Computed values

With PBEsol on HSE06 geometries, we obtain for a defect pair of a chlorine-for-oxygen substitution and a fluorine interstitial (Cl_O–Fᵢ) in monoclinic ZrO₂ (P2₁/c, #14) (charge -1, spin 1/2, on the O site with 3 Zr at a mean 2.09 Å, about C1 symmetry, nucleus: Zr with 6 O at 2.12 to 2.30 Å and 1 Cl at 2.48 Å, with the most spin) (remark: hardly checked against measurements for such a metal; much of the isotropic part may be the PAW potential's error; the isotropic part is numerically unsure by about 3 MHz; the orbital term is left out, and may be large; the isotropic part lacks core polarization) a ⁹¹Zr Fermi contact term A_iso of 41.6 MHz.

Calculations on a chromium-for-hafnium substitution (CrHf) in HfZrO₄ (Pc, #7) (polar orthorhombic phase, Hf and Zr in alternate (001) planes, charge 0, spin 1, about C1 symmetry, nucleus: Zr with 7 O at 2.04 to 2.33 Å, 3.34 Å from the atom with the most spin) with HSE06 hybrid DFT (remark: hardly checked against measurements for such a metal; the isotropic part is numerically unsure by about 3 MHz; the isotropic part lacks core polarization) yield a ⁹¹Zr Fermi contact term A_iso of -4.58 MHz.